an O vacancy in amorphous In-Ga-Zn oxide (In:Ga:Zn = 1:2:1), 171-atom sample no. 4 / HISS (remark: a learned potential made the glass; not checked against measurements; corrected for the glass's own relaxation) / effective long-range hopping barrier with the deepest site as energy zero, charge +2 1.83 eV
gas-phase reaction SnH3(OEt) → SnH2(OEt) + H / a collision-limit estimate on PBE0-D3(BJ) (remark: not checked against measurements) / upper-bound log10 k(p→∞) at 200 °C, with k in s⁻¹ -15.8 / upper-bound log10 k(p→∞) at 300 °C, with k in s⁻¹ -10.0 / upper-bound log10 k(p→∞) at 400 °C, with k in s⁻¹ -6.0
interstitial N at the Σ5 (310)[001] symmetric tilt grain boundary in L12 Al3Sc, 0.95 solute atoms per nm² / r²SCAN + Landauer transport (remark: this method missed its lab check on pure metals' clean boundaries; may not be converged) / excess specific resistance relative to the clean boundary 0.1 fΩ m² / specific resistance 1.89 fΩ m² / R̄ 52.2 % / Landauer conductance per unit area 0.2766 ×10¹⁵ S/m²
Ia-3 In2O3 with 9.5×10²⁰ Si atoms/cm³ occupying 3.12% of the In positions, neutral dopants periodically arranged on sites of symmetry -3 with 6-fold oxygen coordination, undoped lattice constants from r2SCAN, SOC omitted / r2SCAN meta-GGA (remark: not checked against measurements; another form is close in energy, and other methods may prefer it) / shift of the valence band maximum on doping, referenced to the host atomic cores 0.016 eV / spectral weight retained by the valence band edge 87 % / proportion of the VBM wavefunction residing on Si 0.0 % / change in CBM energy due to doping, with the host atom cores as reference -0.078 eV / CBM spectral weight 98 % / Si contribution to the conduction band minimum 1.0 %
Cu(111) (clean surface), reaction HfCl4 → HfCl3* + Cl*, supercell area 0.88 nm², p_gas = 10 Pa / transition-state theory on optB88-vdW//r²SCAN+rVV10 (remark: r2SCAN+rVV10 missed its lab check on sticking probabilities) / activation energy for reaction out of the adsorbed state from the Arrhenius equation at 250 °C 0.08 eV / log10 of the forward rate constant from the adsorbed state (s⁻¹) at 250 °C 12.1 / log10(k_−1/s⁻¹) for the reverse step at 250 °C 11.6 / log10(r_fwd / s⁻¹) per site at 250 °C, reverse reaction neglected 4.1
InGaZnO4 with an amorphous structure, O atom (bonded to 1 Ga and 2 Zn; 2.76 Å from the defect) at interstitial H (charge +1; as a hydroxyl; nearest metals In at 2.6 Å, In at 2.7 Å, Ga at 3.0 Å, Ga at 3.0 Å and Zn at 3.4 Å) / LAK on r²SCAN geometries (remark: such values missed their lab check; a learned potential made the glass) / ¹⁷O quadrupole coupling constant (C_Q) 5.58 MHz
clean GaN(0001)-2×2 with Ga adatoms, band of the symmetric stretch of H bonded to two Ga (mixed with the antisymmetric stretch of H bonded to two Ga; one mode per cell) at the reacting site after the step H2(g) → H* + H* (at an adatom and the nearest rest atom (bare Ga and bare Ga)), 1.0 nm² surface cell / DFT (PBEsol) (remark: not checked against measurements; the product may have lower forms) / IR intensity per cell with the field normal to the surface 0.9 km/mol
surface reaction HI(ads) → H(ads) + I(ads) on Al/Rh-terminated RhAl(110) / rev-vdW-DF2 (remark: the saddle is mainly another motion than the bond's breaking) / iodine-hydrogen distance in the activated complex (bond being broken) 1.66 angstrom / magnitude of the imaginary vibrational wavenumber at the saddle point, slab kept rigid 26 cm^-1 / net QTAIM charge on the adsorbate in the transition state 0.12 e / zero-point energy correction to the forward activation energy -0.01 eV